[r²SCAN+rVV10] barium gallate in Cc, No. 9, substitutional tin on the gallium site (Sn_Ga) (site 1 of 2), 1 out of 8: net spin moment of the cell = 1 μB, largest spin moment on one atom = 0.157 μB
[PBEsol] CsBiNb2O7 in Pmc21, No. 26, neutral vacant cesium site (Vac_Cs), periodic cell with 44 atoms: net spin moment of the cell = 1 μB, largest spin moment on one atom = 0.111 μB
[HISS] Cs2Sr2AsSb in P4mm, neutral Cs vacancy (9-fold site), 24-atom cell: net spin moment of the cell = 1 μB, largest spin moment on one atom = 0.365 μB
[r²SCAN0] WMoSTe3 in P3m1, No. 156, substitutional bromine on the sulfur site (Br_S) (next to 3 Mo), 1 out of 6 (remark: doubtful: a missing or small moment may come from starting with too little spin, or none): net spin moment of the cell = 0.000 μB, largest spin moment on one atom = 0.005 μB
[PBEsol] Mg8PSe7 in Cm, No. 8, well-separated dopants: net spin moment of the cell = 2 μB, largest spin moment on one atom = 0.442 μB, interaction energy of the pair (negative for attraction) = -0.037 eV
[r2SCAN] kieserite-type H2CoSO5, substitutional nitrogen on the oxygen site (N_O) (next to 1 H and 1 S), x_N = 5%: net spin moment of the cell = 13 μB, largest spin moment on one atom = 2.881 μB
[PBEsol] Ag3TaSe2Te2 in Cmm2, neutral Ta vacancy, 32-atom cell (remark: doubtful: the moment doesn't fit the electron count, so bands are partly filled on this k-mesh): net spin moment of the cell = 1.433 μB, largest spin moment on one atom = 0.217 μB
[r²SCAN+D3(BJ)-ATM] Mg6S5Se in C2/m, P substituting for S (site 2 of 3), 1 in 20: net spin moment of the cell = 1 μB, largest spin moment on one atom = 0.456 μB